Calculated properties

HZO (Pc), W_Hf, polar orthorhombic phase, Hf and Zr in alternate (001) planes, charge +1, spin 1/2, about C1 symmetry, nucleus: Zr with 7 O at 2.02 to 2.27 Å, 3.42 Å from the atom with the most spin; r2SCAN on HSE06 geometries (remark: not checked against measurements; the sign means little, as η is near 1); quadrupolar coupling constant of ⁹¹Zr: 24.7 MHz
monoclinic zirconia (P2_1/c), Sr_Zr, charge -1, spin 1/2, about C1 symmetry, nucleus: Zr with 7 O at 2.03 to 2.44 Å, 2.04 Å from the atom with the most spin; r2SCAN on HSE06 geometries (remark: this charge is never the stable one); quadrupolar coupling constant of ⁹¹Zr: 28.8 MHz; net spin within the atom's Voronoi cell: -0.016 electrons